Computed values

With DFT (PBE), we obtain for thallium tungstate (P3̄m1, #164) a computed band gap of 3.37 eV. With r2SCANh, we obtain for PbAuO₂Br (Cmcm, #63) a computed band gap of 2.21 eV. Calculations on BaAuTl3 (I4mm) with DFT (PBE) yield a computed band gap of 0.00 eV. Calculations on KPb3(B3O6)(SO4)2 (P3) with DD-r2SCANH with spin-orbit coupling yield a computed band gap of 6.50 eV.